{"compound": "Sb2RuFeO6", "space_group": "#8", "system": "uniaxial [100] strain of -3%", "method": "DFT (PBEsol)", "density of states within about 0.2 eV of the Fermi energy [states/eV per atom]": 0.647, "electron spin polarization in an energy window around EF [%]": -37.62, "maximum site-projected spin moment [μB]": 3.664, "E_strained − E_unstrained [meV atom⁻¹]": 3.753, "σ (uniaxial, tension positive) [GPa]": -3.013}
{"compound": "Fe6Co", "space_group": "#166", "system": "at 1.5 GPa", "method": "hybrid DFT (HSE06)", "density of states within about 0.2 eV of the Fermi energy [states/eV per atom]": 0.434, "electron spin polarization in an energy window around EF [%]": -57.66, "maximum site-projected spin moment [μB]": 3.005}
{"compound": "Nb5W4", "space_group": "#139", "method": "OFR2", "density of states within about 0.2 eV of the Fermi energy [states/eV per atom]": 0.773}
{"compound": "molybdenum diarsenide", "space_group": "#12", "method": "SCAN+rVV10", "density of states within about 0.2 eV of the Fermi energy [states/eV per atom]": 0.318}
{"compound": "Mg4RuAu3", "space_group": "P4/mmm", "method": "BEEF-vdW", "density of states within about 0.2 eV of the Fermi energy [states/eV per atom]": 0.576}
{"compound": "NiCo3Ag3Cu", "space_group": "#115", "method": "DFT (PBEsol)", "density of states within about 0.2 eV of the Fermi energy [states/eV per atom]": 1.157, "electron spin polarization in an energy window around EF [%]": -73.50, "maximum site-projected spin moment [μB]": 1.710, "magnetocrystalline anisotropy per atom (positive favours an easy axis over an easy plane) [meV atom⁻¹]": -0.028, "magnetocrystalline anisotropy energy density (positive for an easy axis) [MJ/m³]": -0.344, "orbital magnetic moment of the most magnetic element [μB]": 0.107}
{"compound": "bcc Sn", "space_group": "Im-3m", "system": "at 1.5 GPa", "method": "hybrid DFT (HSE06)", "density of states within about 0.2 eV of the Fermi energy [states/eV per atom]": 0.499, "mean Fermi velocity ⟨vF⟩ [10⁵ m/s]": 17.28}
{"compound": "L10 NiFe", "space_group": "#123", "system": "+6.75% [001]/[110] shear strain", "method": "r2SCAN+SOC", "density of states within about 0.2 eV of the Fermi energy [states/eV per atom]": 0.566, "maximum site-projected spin moment [μB]": 2.856, "maximum absolute m_orb over all atomic sites [μB]": 0.041, "measured": "unstrained Fe0.5Ni0.5 (alloy, Fm-3m): ordered moment 2.6 μB (for Fe, neutron diffraction and magnetometry)"}
{"compound": "Ni7Mg", "space_group": "#225", "system": "+1% isotropic strain within the (001) plane", "method": "MS-B86bl", "density of states within about 0.2 eV of the Fermi energy [states/eV per atom]": 0.947, "electron spin polarization in an energy window around EF [%]": -62.42, "maximum site-projected spin moment [μB]": 0.708}
{"compound": "YRu", "space_group": "#194", "method": "hybrid DFT (HSE06)", "density of states within about 0.2 eV of the Fermi energy [states/eV per atom]": 0.352, "mean Fermi velocity ⟨vF⟩ [10⁵ m/s]": 7.598, "G_Hill [GPa]": 41.94, "modulus of elasticity (Hill average) [GPa]": 111.4, "C11 [GPa]": 150.3, "C12 [GPa]": 70.02}
{"compound": "mercury selenide", "space_group": "#217", "method": "DFT (PBEsol)", "density of states within about 0.2 eV of the Fermi energy [states/eV per atom]": 0.137}
{"compound": "Pd3ZrSSe4", "space_group": "#156", "method": "DFT (r2SCAN)", "density of states within about 0.2 eV of the Fermi energy [states/eV per atom]": 0.578}
{"compound": "YNiPb", "space_group": "P63/mmc", "method": "DFT-LDA", "density of states within about 0.2 eV of the Fermi energy [states/eV per atom]": 0.583}
{"compound": "Cs2NbI6", "space_group": "Fm-3m", "system": "-2.4% biaxial strain in the (110) plane", "method": "DFT (PBEsol)", "remark": "doubtful: a missing or small moment may come from starting with too little spin, or none", "density of states within about 0.2 eV of the Fermi energy [states/eV per atom]": 0.922}
{"compound": "Ta2Ir2Al", "space_group": "#127", "method": "TASK", "density of states within about 0.2 eV of the Fermi energy [states/eV per atom]": 0.437}
{"compound": "Zr3VO", "space_group": "#63", "system": "opposite spins on successive (001) layers", "method": "N12", "density of states within about 0.2 eV of the Fermi energy [states/eV per atom]": 1.071, "maximum site-projected spin moment [μB]": 1.127}